Computed values

The (Mg_Al–Zn_Al) defect complex in alpha-Al2O3 (charge -1, spin 1/2, about C1 symmetry, nucleus: O with 3 Al at 1.83 to 1.96 Å and 1 Zn at 2.12 Å, 2.52 Å from the atom with the most spin) was studied in r²SCAN on HSE06 geometries (remark: HSE06, which gave the structure, may spread the hole too far; in a test radical the isotropic part was over 25% off the all-electron value), where its isotropic hyperfine interaction with the oxygen-17 nucleus equals -12.3 MHz and its ¹⁷O anisotropic hfi parameter (A∥ − a)/2 equals -14.3 MHz.

Within r²SCAN on HSE06 geometries, the (Ge_Y–N_O) defect complex in C-type Y2O3 (charge -1, spin 1/2, on the Y site with 6 O at a mean 2.28 Å, about C1 symmetry, nucleus: O with 3 Y at 2.13 to 2.22 Å, 2.98 Å from the atom with the most spin) (remark: this charge is never the stable one; in a test radical the isotropic part was over 25% off the all-electron value) is found to have an isotropic hyperfine interaction with the oxygen-17 nucleus of -37.4 MHz and a ¹⁷O anisotropic hfi parameter (A∥ − a)/2 of -7.78 MHz.

Within r²SCAN on HSE06 geometries, the (Sc_Hf–Ta_Hf) defect complex in HfZrO4 (hafnium zirconium oxide) (#7) (polar orthorhombic phase, Hf and Zr in alternate (001) planes, charge -1, spin 1/2, about C1 symmetry, nucleus: O with 2 Zr at 2.13 to 2.20 Å, 1 Sc at 2.15 Å and 1 Ta at 2.20 Å, 2.2 Å from the atom with the most spin) (remark: in a test radical the isotropic part was over 25% off the all-electron value) is found to have an isotropic hyperfine interaction with the oxygen-17 nucleus of -2.82 MHz and a ¹⁷O anisotropic hfi parameter (A∥ − a)/2 of -3.37 MHz.

Within PBEsol on HSE06 geometries, a Hg_Hf center in monoclinic HfO2 (#14) (charge -1, spin 1/2, about C1 symmetry, nucleus: O with 3 Hf at 2.13 to 2.20 Å and 1 Hg at 2.36 Å, 2.66 Å from the atom with the most spin) is found to have an isotropic hyperfine interaction with the oxygen-17 nucleus of -14.2 MHz, a ¹⁷O anisotropic hfi parameter (A∥ − a)/2 of -14.1 MHz, an oxygen-17 quadrupole coupling constant (QCC) of -2.08 MHz and an integrated spin magnetization in the atom's Voronoi volume of 0.090 electrons.

The (Ge_Si–Mg_Si) defect complex in α-quartz SiO2 (charge -1, spin 1/2, about C1 symmetry, nucleus: O with 1 Ge at 1.74 Å and 1 Mg at 1.97 Å, with the most spin) was studied in PBEsol on HSE06 geometries (remark: HSE06, which gave the structure, may spread the hole too far), where its isotropic hyperfine interaction with the oxygen-17 nucleus equals -19.7 MHz, its ¹⁷O anisotropic hfi parameter (A∥ − a)/2 equals -64.6 MHz, its oxygen-17 quadrupole coupling constant (QCC) equals 7.51 MHz and its integrated spin magnetization in the atom's Voronoi volume equals 0.439 electrons.

Within r²SCAN on HSE06 geometries, the (B_Mg–F_O) defect complex in MgO (magnesium oxide) (#225) (charge -1, spin 1/2, about Cs symmetry, nucleus: O with 5 Mg at 1.95 to 2.06 Å, 2.56 Å from the atom with the most spin, mean of 2 alike) (remark: in a test radical the isotropic part was over 25% off the all-electron value) is found to have an isotropic hyperfine interaction with the oxygen-17 nucleus of -20.5 MHz and a ¹⁷O anisotropic hfi parameter (A∥ − a)/2 of -3.42 MHz.

The (Cl_O–Mg_Ga) defect complex in monoclinic Ga2O3 (charge +1, spin 1/2, on the O site with 3 Ga at a mean 1.91 Å and the Ga site with 6 O at a mean 2.00 Å, about C1 symmetry, nucleus: O with 3 Ga at 1.85 to 1.93 Å, 2.74 Å from the atom with the most spin) was studied in HSE06, where its isotropic hyperfine interaction with the oxygen-17 nucleus equals -5.28 MHz, its ¹⁷O anisotropic hfi parameter (A∥ − a)/2 equals -6.13 MHz, its oxygen-17 quadrupole coupling constant (QCC) equals 6.67 MHz, its quadrupole asymmetry parameter equals 0.13, its integrated spin magnetization in the atom's Voronoi volume equals 0.032 electrons and its spin-up minus spin-down s occupation in the atom's PAW sphere equals 0.001 electrons.

Cr on Zr's site in monoclinic ZrO2 (P21/c) (charge -1, spin 3/2, about C1 symmetry, nucleus: O with 3 Zr at 2.08 to 2.14 Å, 2.79 Å from the atom with the most spin) was studied in DD-PBE0 on HSE06 geometries, where its isotropic hyperfine interaction with the oxygen-17 nucleus equals -2.94 MHz, its ¹⁷O anisotropic hfi parameter (A∥ − a)/2 equals -0.99 MHz, its oxygen-17 quadrupole coupling constant (QCC) equals 1.94 MHz and its integrated spin magnetization in the atom's Voronoi volume equals 0.014 electrons.

Within r²SCAN on HSE06 geometries, an Ir_Sn center in rutile SnO2 (#136) (charge +2, spin 1/2, about D2h symmetry, nucleus: O with 1 Ir at 1.87 Å and 2 Sn at 2.24 Å, 1.87 Å from the atom with the most spin, mean of 2 alike) (remark: in a test radical the isotropic part was over 25% off the all-electron value) is found to have an isotropic hyperfine interaction with the oxygen-17 nucleus of 1.65 MHz and a ¹⁷O anisotropic hfi parameter (A∥ − a)/2 of 12.1 MHz.

Within HSE06, the (O_N–Ti_Al) defect complex in 2H-AlN (charge 0, spin 1, about Cs symmetry, nucleus: O with 3 Al at 1.86 to 1.89 Å and 1 Ti at 2.16 Å, part of the defect, 2.16 Å from the atom with the most spin) is found to have an isotropic hyperfine interaction with the oxygen-17 nucleus of 0.76 MHz, a ¹⁷O anisotropic hfi parameter (A∥ − a)/2 of 1.71 MHz, an oxygen-17 quadrupole coupling constant (QCC) of 1.78 MHz, a quadrupole asymmetry parameter of 0.15, an integrated spin magnetization in the atom's Voronoi volume of 0.074 electrons and a site-projected net spin of p character (PAW sphere) of 0.012 electrons.

Y on Zr's site in ZrSiO4 (I41/amd) (charge 0, spin 1/2, about C1 symmetry, nucleus: O with 1 Si at 1.66 Å and 2 Zr at 2.13 to 2.83 Å, with the most spin) was studied in HSE06 (remark: the defect's images may have set the spin's place), where its isotropic hyperfine interaction with the oxygen-17 nucleus equals -55.1 MHz, its ¹⁷O anisotropic hfi parameter (A∥ − a)/2 equals -90.5 MHz, its oxygen-17 quadrupole coupling constant (QCC) equals -9.56 MHz, its quadrupole asymmetry parameter equals 0.77, its integrated spin magnetization in the atom's Voronoi volume equals 0.561 electrons and its spin-up minus spin-down s occupation in the atom's PAW sphere equals 0.011 electrons.

The (Al_Si–Si_Hf) defect complex in HfSiO4 (#141) (charge 0, spin 1/2, about C1 symmetry, nucleus: O with 1 Si at 1.64 Å and 1 Hf at 2.12 Å, 2.18 Å from the atom with the most spin) was studied in r²SCAN on HSE06 geometries (remark: a lower, rearranged state exists; in a test radical the isotropic part was over 25% off the all-electron value), where its isotropic hyperfine interaction with the oxygen-17 nucleus equals -105 MHz and its ¹⁷O anisotropic hfi parameter (A∥ − a)/2 equals -70.5 MHz.